Calculated properties

[HSE06] InAl3P4 in P-43m, no. 215, Y on the In site, ordered phase of the alloy: shortest Y–P separation, defect charge 0 = 2.64 Å, distance of the Y atom from the lattice site, charge 0 = 0.02 Å